| crystal | space group | system | method | remark | γ_surf [J/m^2] |
|---|---|---|---|---|---|
| Zr6N2O(001) surface | Pnnm, orthorhombic | 4.9 Å thick layer | vdW-DF2 | doubtful: it includes the strain energy of another functional's geometry | 1.8 |
| WLa2N4(001) surface | Fddd, orthorhombic | 13.1 Å thick layer | DFT (PBEsol) | - | 1.0 |